Compound & System & Method & Remark & Result \\
\hline
gaseous Ge(OEt)⁻ & triplet, anion of: ethoxogermanium & ωB97X-D3(BJ) & - & ZPE 1.879 eV \\
gaseous SiMe2(NHSiMe3) & name: dimethyl(trimethylsilylamido)silicon & ωB97X-D3(BJ) & - & ZPE 5.503 eV \\
gaseous MnI(CO) & name: carbonyliodomanganese & ωB97X-D3(BJ) & - & ZPE 0.219 eV; harmonic frequency of the softest vibrational mode 46 cm-1; largest harmonic wavenumber 2085 cm-1 \\
gaseous GeCl3(NC4H8)⁺ & doublet, cation of: trichloro(pyrrolidino)germane & ωB97X-D3(BJ) & - & ZPE 3.360 eV \\
gaseous Zn(dmae)2 & name: bis(2-dimethylaminoethoxo)zinc & ωB97X-D3(BJ) & - & ZPE 7.929 eV \\
gaseous MoO2Cl(OtBu) & name: (tert-butoxo)chlorodioxomolybdenum & ωB97X-D3(BJ) & - & ZPE 3.676 eV \\
gaseous AlH2(OtBu)⁻ & doublet, anion of: (tert-butoxo)dihydridoaluminium & ωB97X-D3(BJ) & the ion is at best metastable & ZPE 3.750 eV \\
gaseous CH2FCHF2⁻ & doublet, in loosely held pieces, anion of: 1,1,2-trifluoroethane & ωB97X-D3(BJ) & the ion is at best metastable & ZPE 1.224 eV; harmonic frequency of the softest vibrational mode 97 cm-1; largest harmonic wavenumber 3280 cm-1 \\
gaseous BiI & name: bismuth monoiodide & ωB97X-D3(BJ) & - & ZPE 0.012 eV; harmonic vibrational frequency 200 cm-1 \\
gaseous Al(OiPr)⁺ & doublet, cation of: isopropoxoaluminium & ωB97X-D3(BJ) & - & ZPE 2.697 eV \\
gaseous SiF3O⁻ & singlet, anion of: trifluorosiloxy radical & ωB97X-D3(BJ) & - & ZPE 0.333 eV; harmonic frequency of the softest vibrational mode 270 cm-1; largest harmonic wavenumber 1212 cm-1 \\
gaseous IrBr(CO)3⁻ & doublet, anion of: bromotricarbonyliridium & ωB97X-D3(BJ) & - & ZPE 0.679 eV; harmonic frequency of the softest vibrational mode 18 cm-1; largest harmonic wavenumber 2095 cm-1 \\
gaseous Ir(dmae) & name: (2-dimethylaminoethoxo)iridium & ωB97X-D3(BJ) & - & ZPE 3.992 eV \\
gaseous Os(OH)4⁺ & doublet, cation of: tetrahydroxoosmium & ωB97X-D3(BJ) & - & ZPE 1.562 eV \\
gaseous IrHF2⁺ & quartet, cation of: difluorohydridoiridium & ωB97X-D3(BJ) & - & ZPE 0.310 eV \\
gaseous GaCl(NH2)2⁻ & doublet, anion of: diamidochlorogallium & ωB97X-D3(BJ) & - & ZPE 1.381 eV; harmonic frequency of the softest vibrational mode 114 cm-1; largest harmonic wavenumber 3609 cm-1 \\